Simulation summary

- Ba2ScTeO6 (#225): r²SCAN mean Bader effective charge QB of Ba 1.59 e, mean Bader effective charge QB of Sc 2.06 e, mean Bader effective charge QB of Te 2.77 e, mean Bader effective charge QB of O -1.34 e
- La2Pd3Si (#69): r²SCAN mean Bader effective charge QB of La 1.60 e, mean Bader effective charge QB of Pd -1.02 e, mean Bader effective charge QB of Si -0.14 e
- NbVPd4 (#12): r²SCAN mean Bader effective charge QB of Nb 1.36 e, mean Bader effective charge QB of V 1.13 e, mean Bader effective charge QB of Pd -0.62 e
- Y2ZnTiO6 (#14): r²SCAN mean Bader effective charge QB of Y 2.24 e, mean Bader effective charge QB of Zn 1.36 e, mean Bader effective charge QB of Ti 2.31 e, mean Bader effective charge QB of O -1.36 e
- Mg14ZnGa (#187): r²SCAN mean Bader effective charge QB of Zn -2.92 e, mean Bader effective charge QB of Ga -2.75 e
- Zr2V4Al3N3 (#15): r²SCAN mean Bader effective charge QB of Zr 1.55 e, mean Bader effective charge QB of V 0.95 e, mean Bader effective charge QB of Al -0.52 e, mean Bader effective charge QB of N -1.78 e
- Sr2Rh3CuSn4 (#115): r²SCAN mean Bader effective charge QB of Sr 1.42 e, mean Bader effective charge QB of Rh -1.03 e, mean Bader effective charge QB of Cu -0.30 e, mean Bader effective charge QB of Sn 0.14 e
- CeTeCl (P4/nmm): r2SCAN+rVV10 mean Bader effective charge QB of Ce 1.84 e, mean Bader effective charge QB of Te -1.08 e, mean Bader effective charge QB of Cl -0.76 e
- K3NbSe4 (#62): r2SCAN+rVV10 mean Bader effective charge QB of K 0.82 e, mean Bader effective charge QB of Nb 1.69 e, mean Bader effective charge QB of Se -1.04 e
- (H3O)FeMo2O8·2H2O (#1): r2SCAN+U+rVV10 mean Bader effective charge QB of Fe 2.03 e, mean Bader effective charge QB of Mo 2.76 e, mean Bader effective charge QB of O -1.11 e, mean Bader effective charge QB of H 0.66 e
- C10H10N4OS (#2): r2SCAN+rVV10 mean Bader effective charge QB of C 0.28 e, mean Bader effective charge QB of H 0.18 e, mean Bader effective charge QB of O -1.22 e, mean Bader effective charge QB of N -0.84 e, mean Bader effective charge QB of S -0.01 e
- Ce2Ir5B2 (#166): r²SCAN mean Bader effective charge QB of Ce 1.53 e, mean Bader effective charge QB of Ir -0.65 e, mean Bader effective charge QB of B 0.10 e
- LaY2Mg3Pt3 (#38): r²SCAN mean Bader effective charge QB of La 1.35 e, mean Bader effective charge QB of Y 1.67 e, mean Bader effective charge QB of Mg 1.42 e, mean Bader effective charge QB of Pt -2.98 e
- BaZn3In2O7 (P63mc): r²SCAN mean Bader effective charge QB of Ba 1.62 e, mean Bader effective charge QB of Zn 1.25 e, mean Bader effective charge QB of In 1.90 e, mean Bader effective charge QB of O -1.31 e
- C12H10Br2O6 (#14): r2SCAN+rVV10 mean Bader effective charge QB of C 0.53 e, mean Bader effective charge QB of H 0.04 e, mean Bader effective charge QB of O -1.16 e, mean Bader effective charge QB of Br 0.05 e
- Y8C3O2 (#12): r²SCAN mean Bader effective charge QB of Y 1.52 e, mean Bader effective charge QB of C -2.39 e, mean Bader effective charge QB of O -1.56 e